Simulation summary

B-doped 4H-SiC (P6₃mc, 3.0×10²¹ cm⁻³, 6.25% of C sites substituted), neutral dopants periodically arranged on quasi-cubic sites (4 Si neighbors, symmetry 3m), undoped lattice constants from r2SCAN, SOC omitted by r2SCAN (remark: not checked against measurements; another form is close in energy, and other methods may prefer it; its carriers are neither clearly free nor bound) -> magnetic moment per dopant atom 0.48 μ_B, site-projected magnetic moment of B 0.11 μ_B, contribution of B's neighbours to the magnetic moment 0.07 μ_B
Mo-doped SnO$_{2}$ (P42/mnm, 6.25% of Sn sites substituted, 1.7×10²¹ cm⁻³), periodic dopants in the neutral charge state, lattice vectors of the r2SCAN-relaxed undoped host, spin-orbit effects omitted by TASK on r2SCAN geometries (remark: not checked against measurements) -> magnetic moment per dopant atom 2 μ_B, site-projected magnetic moment of Mo 1.81 μ_B, contribution of Mo's neighbours to the magnetic moment -0.12 μ_B